Simulation summary

At the PBEsol ΔSCF on r2SCAN+rVV10 geometries level, a surface Si atom (bonded to 3 N, and to N of the adsorbate; 0.2 Å below the adsorbate-free surface's top heavy atom) beside reacted SiH2(NEt2)2 (split into C8H21N2Si (on N and Si) and H (on Si)) on clean (0001) surface of β-Si<sub>3</sub>N<sub>4</sub> (θ = 0.67 nm⁻²) (remark: its lab check passed, but had no case like this; the surface is metastable, as it has a lower form; other products may be lower) shows a Si 2p3/2 core-level binding energy (CLBE, from the surface's pre-adsorption vacuum level, aligned to one measured peak) of 107.00 eV and a Si 2p3/2 chemical shift referenced to the substrate's own Si 2p3/2 line of 0.27 eV.